PBEsol predicts that orthorhombic TiHf2NbC4 in Pmm2 (with the lattice vectors of TiTa2NbC4) has an electrical resistivity at 300 K of 14 uOhm cm.
PBEsol gives hexagonal ScNiMg in P-62m an electrical resistivity at 300 K of 83 uOhm cm.
r2SCAN predicts that ZrCu2Sn in P63/mmc has an electrical resistivity at 300 K of 26 uOhm cm.
PBEsol predicts that Nb6RhNi in Pm-3 has an electrical resistivity at 300 K of 76 uOhm cm.
PBEsol predicts that hexagonal BaAg5 in P6/mmm has an electrical resistivity at 300 K of 21 uOhm cm.
r2SCAN predicts that tetragonal Ti3Ag2Ga in P4/mmm has an electrical resistivity at 300 K of 32 uOhm cm.
PBEsol gives orthorhombic NbZr3C4 in Pmmm (with the lattice vectors of NbTi3C4) an electrical resistivity at 300 K of 10 uOhm cm.
r2SCAN gives In3NPSb in P3m1 (remark: doubtful) an electrical resistivity at 300 K of 86 uOhm cm.
r2SCAN predicts that CaYPt2 in Fm-3m has an electrical resistivity at 300 K of 7 uOhm cm.
PBEsol predicts that hexagonal Hf4SnC2As in P-6m2 has an electrical resistivity at 300 K of 18 uOhm cm.
r2SCAN predicts that TiMoC in P31m has an electrical resistivity at 300 K of 95 uOhm cm.
PBEsol predicts that orthorhombic RhIrNi2Al4 in Pmm2 has an electrical resistivity at 300 K of 11 uOhm cm.
Experimentally, unstrained Ta2Al (P42/mnm) has a resistivity of 462 μΩ cm. r2SCAN gives Ta2Al in Fmmm (on the lattice of Mo2Al) an electrical resistivity at 300 K of 19 uOhm cm.
r2SCAN gives hexagonal ZrNbSiC in P6_3mc (with the lattice vectors of ZrNbAlC) an electrical resistivity at 300 K of 32 uOhm cm.
PBEsol predicts that tetragonal Pd5Zn2Cu in I4/mmm has an electrical resistivity at 300 K of 10 uOhm cm.
r2SCAN gives orthorhombic LaIrPt in Imma (with the lattice vectors of LaIrNi) an electrical resistivity at 300 K of 33 uOhm cm.